{"compound": "LiMgSn2Ta3WO16", "space_group": "P1, no. 1", "method": "hybrid DFT (HSE06)", "computed least direct gap [eV]": 4.31}